crystal & symmetry & method & remark & mixing energy relative to In$_2$Si$_2$O$_7$ and Lu$_2$Si$_2$O$_7$ in the C2/m structure [meV per atom] \\
\hline
monoclinic In1 Lu1 O7 Si2 & No. 5 & TPSSh & doubtful: it includes the strain energy of another functional's geometry & 4.847 \\